1. Sr5Bi2O2 (strontium bismuth oxide) [P4/mmm]: SevenNet-0 (machine-learned potential) second-order elastic constant C44 16.18 GPa, polycrystalline Poisson's ratio ν (Hill average) 0.354, longitudinal wave speed cL in a polycrystal 3.174 km s⁻¹, transverse sound velocity vt of the polycrystalline aggregate 1.511 km s⁻¹, elastic Debye temperature θD 163.4 K
2. Ti-Cu-Al compound TiCuAl [P-6m2]: EAM (force field) (remark: doubtful: it relaxed to a cell whose proportions differ from the given one's by over 8%) second-order elastic constant C44 13.86 GPa, polycrystalline Poisson's ratio ν (Hill average) 0.325, longitudinal wave speed cL in a polycrystal 4.219 km s⁻¹, transverse sound velocity vt of the polycrystalline aggregate 2.149 km s⁻¹, elastic Debye temperature θD 286.7 K
3. Mo-Ag compound Mo5Ag2 [I4/mmm]: PET-OMat-S (machine-learned potential) second-order elastic constant C44 75.88 GPa, polycrystalline Poisson's ratio ν (Hill average) 0.338
4. LiAl5S4Se4 [P-42m]: PET-OMAD-S (machine-learned potential) second-order elastic constant C44 24.98 GPa, highest Γ-point phonon frequency of the simulation cell 476.0 cm⁻¹, polycrystalline Poisson's ratio ν (Hill average) 0.234, longitudinal wave speed cL in a polycrystal 4.734 km s⁻¹, transverse sound velocity vt of the polycrystalline aggregate 2.789 km s⁻¹, elastic Debye temperature θD 327.3 K
5. Ta-Au compound TaAu5 [P-62m]: EAM (force field) second-order elastic constant C44 16.75 GPa, polycrystalline Poisson's ratio ν (Hill average) 0.434, longitudinal wave speed cL in a polycrystal 3.107 km s⁻¹, transverse sound velocity vt of the polycrystalline aggregate 1.058 km s⁻¹, elastic Debye temperature θD 138.0 K
6. BaMnNiP2 (barium manganese nickel phosphide) [I-4m2]: MACE-MPA-0 (machine-learned potential) second-order elastic constant C44 43.96 GPa, polycrystalline Poisson's ratio ν (Hill average) 0.246, longitudinal wave speed cL in a polycrystal 4.692 km s⁻¹, transverse sound velocity vt of the polycrystalline aggregate 2.723 km s⁻¹, elastic Debye temperature θD 339.6 K
7. LaNiGe (lanthanum nickel germanide) [P6_3/mmc]: PET-OMat-S (machine-learned potential) second-order elastic constant C44 29.33 GPa, polycrystalline Poisson's ratio ν (Hill average) 0.368, longitudinal wave speed cL in a polycrystal 4.040 km s⁻¹, transverse sound velocity vt of the polycrystalline aggregate 1.847 km s⁻¹, elastic Debye temperature θD 223.5 K
8. Ru-Ir compound Ru7Ir5 [P3m1]: PET-MAD-S 1.6 (machine-learned potential) second-order elastic constant C44 115.8 GPa, polycrystalline Poisson's ratio ν (Hill average) 0.265
9. Sc3Sb2S [P-3m1]: SevenNet-l3i5 (machine-learned potential) second-order elastic constant C44 45.14 GPa, polycrystalline Poisson's ratio ν (Hill average) 0.313, longitudinal wave speed cL in a polycrystal 4.894 km s⁻¹, transverse sound velocity vt of the polycrystalline aggregate 2.554 km s⁻¹, elastic Debye temperature θD 299.8 K
10. La-Sc-In compound LaSc2In3 [P4/mmm]: MACE-MPA-0 (machine-learned potential) second-order elastic constant C44 41.16 GPa, polycrystalline Poisson's ratio ν (Hill average) 0.353
11. LaMo2Si2C [P4/mmm]: MACE-MPA-0 (machine-learned potential) second-order elastic constant C44 77.21 GPa, polycrystalline Poisson's ratio ν (Hill average) 0.287
12. MgCu2I4 (magnesium copper iodide) [I-42m]: PBEsol second-order elastic constant C44 12.74 GPa, polycrystalline Poisson's ratio ν (Hill average) 0.296, longitudinal wave speed cL in a polycrystal 2.641 km s⁻¹, transverse sound velocity vt of the polycrystalline aggregate 1.421 km s⁻¹, elastic Debye temperature θD 150.2 K